DFT-r2SCAN predicts that Na₂YGaS₄ (I-4) has an effective mass of electrons of 0.77 mₑ.